DFT results

Ba2V2Se2OF2 in I4/mmm by DFT (PBEsol) (remark: not the ground state; doubtful: it relaxed to a cell whose proportions differ from the given one's by over 8%) → frequency of the lowest Γ-point optical mode (negative values denote imaginary frequencies) 80.38 1/cm